First-principles data

barium scandium tantalum oxide (Ba2ScTaO6) (P4/mmm, tetragonal)
functional: SOGGA
electron effective mass m*: 0.57 m_0

KRb3I4Br2Cl2 (P1, triclinic)
functional: hybrid DFT (HSE06)
electron effective mass m*: 0.86 m_0

ScIn5N6 (P-4m2)
functional: TASK
electron effective mass m*: 0.13 m_0

LiInS2 (R-3m)
functional: DFT (PBEsol)
electron effective mass m*: 0.46 m_0

Mo2SSe2Te (Pm, monoclinic)
functional: DFT (r2SCAN)
remark: doubtful
electron effective mass m*: 0.65 m_0

strontium calcium oxide (SrCa3O8) (P2, monoclinic)
functional: DFT (r2SCAN)
electron effective mass m*: 1.22 m_0

mercury indium selenide (HgIn2Se2) (R-3m, rhombohedral)
functional: DFT (PBEsol)
remark: doubtful: it relaxed to a cell whose proportions differ from the given one's by over 8%
electron effective mass m*: 0.07 m_0

lithium beryllium sulfide (Li2BeS2) (Ibam, orthorhombic)
functional: mBEEF
electron effective mass m*: 0.88 m_0